## tetragonal magnesium difluoride, La at the Mg position (LaMg)
hybrid DFT (HSE06) results
remark: this charge state isn't settled
minimum La–F interatomic distance in charge state +1: 2.25 Å
displacement of La from the lattice site in charge state +1: 0.30 Å
minimum La–F interatomic distance in charge state 0: 2.27 Å
displacement of La from the lattice site in charge state 0: 0.02 Å